First-principles data

- Zr₃Ni₄Ge₄ (space group No. 71): SCAN+rVV10 density of states within about 0.4 eV of the Fermi energy 0.401 states/eV per atom
- HfTi2VO8 (space group C222), -0.8% biaxial strain in the (100) plane: DFT-PBEsol density of states within about 0.4 eV of the Fermi energy 0.328 states/eV per atom, near-E_F spin polarization 86.46 %, highest spin moment of any atom 0.879 μB, strain energy E_s 1.069 meV atom⁻¹, ⟨σ_∥⟩ (tension positive) -1.625 GPa
- HfTa₃Nb₄ (space group No. 65): DFT (r2SCAN) density of states within about 0.4 eV of the Fermi energy 1.417 states/eV per atom, ΔE relative to the P4/mmm configuration -0.492 meV atom⁻¹
- SrCaMgIn7 (space group P-4m2): DFT (r2SCAN) density of states within about 0.4 eV of the Fermi energy 0.284 states/eV per atom
- Hf₄GaO₈ (space group No. 216), (001) plane strained biaxially by -1.5%, remaining dimensions unchanged: DFT (r2SCAN) density of states within about 0.4 eV of the Fermi energy 0.219 states/eV per atom, strain energy E_s 5.437 meV atom⁻¹, ⟨σ_∥⟩ (tension positive) -3.965 GPa
- Ba₂Ir₂Al₇Cd (space group No. 10): DFT (r2SCAN) density of states within about 0.4 eV of the Fermi energy 0.402 states/eV per atom
- Ca₂La₂CuAgO₈ (space group No. 38): DFT-PBEsol density of states within about 0.4 eV of the Fermi energy 0.223 states/eV per atom
- Pd₃Ni₃Ag₂AuSn₆ (space group No. 146), -1% isotropic strain within the (101̄0) plane: r2SCAN+SOC density of states within about 0.4 eV of the Fermi energy 0.334 states/eV per atom
- Ir₃SiO₈ (space group No. 71), fixed Ir₃RuO₈ cell: DFT-PBEsol density of states within about 0.4 eV of the Fermi energy 0.427 states/eV per atom
- Pb₂HfNbO₆ (space group No. 123), 67% unlike-species pairs, P4/mmm ordering: DFT (r2SCAN) density of states within about 0.4 eV of the Fermi energy 0.403 states/eV per atom, ΔE relative to the Fm3̄m configuration 1.882 meV atom⁻¹
- Ruddlesden–Popper Sr₃V₂O₇ (space group No. 139), +3.6% [100] uniaxial strain: DFT (r2SCAN) density of states within about 0.4 eV of the Fermi energy 0.290 states/eV per atom, near-E_F spin polarization 96.08 %, highest spin moment of any atom 1.016 μB, strain energy E_s 9.684 meV atom⁻¹, σ (uniaxial, tension positive) 6.449 GPa
- WPS₅ (space group No. 15): DFT-PBEsol density of states within about 0.4 eV of the Fermi energy 0.357 states/eV per atom